Simulation summary

non-crystalline HfSiO<sub>4</sub>, reaction Si-O + H2 → Si-H + H-O of one molecule with one Si-O bond, for one 1.62 Å Si–O bond chosen for a low-energy transition state, attacked Si bonded to 4 O, leaving O bonded to 1 Si and 2 Hf at 98° and 155° to that bond
functional: PBE0-D3(BJ) on r2SCAN+rVV10 geometries
remark: barely checked against measurements; a learned potential made the glass; other bonds change too; probably about 0.2 eV too low, to judge by coupled cluster on molecules; the search is unsure in glasses with a metal; the attacked bond doesn't fully break
reaction barrier measured from the free molecule and the empty glass: 1.43 eV
ΔE‡ relative to the molecule's lowest minimum beside the bond: 1.27 eV

non-crystalline SiO<sub>2</sub>, one Xe atom, guest in the most stable position of one cell, its centre 3.63 Å from the nearest atom of the empty glass, nearest guest–host pair Xe–O at 3.64 Å
functional: PBE0-D3(BJ) on r2SCAN+rVV10 geometries
remark: not checked against measurements; a learned potential made the glass
incorporation energy relative to the isolated gas species (negative if bound): -0.44 eV